Calculated properties

r²SCAN gives a Ga dangling bond (backed by two As and one O) with Zn in place of the Ga near the interface of Al2O3 on cation-terminated In0.5Ga0.5As(001) (0.4 Å into the In0.5Ga0.5As from interface 1, the upper cation-terminated (001) face of In0.5Ga0.5As against Al2O3) (remark: one site in one model; not checked against measurements) a passivation reaction energy (negative if exothermic) exchanging atoms with hcp Zn and α-Ga (Fermi level at mid-gap of In0.5Ga0.5As) of -0.22 eV.